Computed values

Bi (C2/m, No. 12) / PBE / calculated density: 10.19 g/cm3 / mean NN distance: 3.212 Å / lattice parameter a: 7.073 Å / b lattice parameter: 6.176 Å / length of lattice vector c: 3.397 Å / ∠(a, c) of the conventional cell: 113.3 °; vs measured: Bi (rhombohedral, R-3m): density = 9.8 g/cm³ (298 K)
Ag3Bi2 intermetallic (P-3m1, No. 164) / PBE / calculated density: 9.863 g/cm3 / length of lattice vector c: 6.339 Å
BiScSe2Te (R3m, No. 160) / PBE+D3(BJ) / calculated density: 6.578 g/cm3 / mean NN distance: 2.823 Å / lattice parameter a: 4.040 Å / length of lattice vector c: 28.90 Å / ⟨d⟩ from the Sc site to its 6 NNs: 2.829 Å
delta′-NbN (P63/mmc) / r2SCAN / calculated density: 8.332 g/cm3 / mean NN distance: 2.210 Å / lattice parameter a: 2.970 Å / length of lattice vector c: 5.579 Å / ⟨d⟩ from the Nb site to its 6 NNs: 2.210 Å; vs measured: a = 2.97, c = 5.55 Å (δ'); NbN (NaCl type, Fm-3m): density = 8.371 g/cm³ (298 K, theoretical, from lattice constants)